{"compound": "α-cristobalite SiO₂ (101) with silanol number α_OH = 4.9 nm⁻² (single silanols)", "system": "surface O atom (bonded to H and Si, and to Hf of the adsorbate; level with the adsorbate-free surface's top heavy atom) beside the adsorbed product of the step Hf-O-H* + LaCp3 → Hf-O-La(C5H5)2* + CpH (earlier: HfCl4 binds at O-H and loses Cl as HCl, then H2O replaces the grafted group's Cl with OH, releasing HCl (three times)), adsorbed at an areal density of 0.61/nm²", "method": "PBEsol ΔSCF on r2SCAN+rVV10 geometries", "remark": "its lab check passed, but had no case like this; the product may have lower forms", "O 1s BE (vs. E_vac of the adsorbate-free surface, one-point calibration to experiment) [eV]": 539.55, "O 1s CLS relative to the substrate component [eV]": 1.61}